Calculated properties

HfCoNiSi6 (space group P3m1), at 2.5 GPa
functional: PBE
a-axis lattice constant: 3.694 Å
c: 11.03 Å
crystal density: 5.917 g/cm^3
average nearest-neighbour interatomic distance: 2.329 Å
average nearest-neighbor distance at the 8-coordinate Hf site: 2.764 Å

Li2TaSbO6 (space group No. 146)
functional: PBEsol
a-axis lattice constant: 5.141 Å
c: 13.69 Å
crystal density: 6.560 g/cm^3
average nearest-neighbour interatomic distance: 1.968 Å
minimum first-shell distance around O: 1.954 Å
longest O bond length in the first coordination shell: 2.014 Å